Computed values

According to DFT-HSE06, Bi on Y's site in cubic Y2O3 in Ia-3 (charge +1, spin 1/2, on the Y site with 6 O at a mean 2.28 Å, about S6 symmetry, nucleus: Y with 6 O at 2.22 to 2.37 Å, 3.55 Å from the atom with the most spin, mean of 6 alike) (remark: this charge is never the stable one; the isotropic part lacks core polarization) has an isotropic ⁸⁹Y hyperfine coupling a of 0.64 MHz and an axial ⁸⁹Y hyperfine coupling b (A∥ = a + 2b) of -0.10 MHz.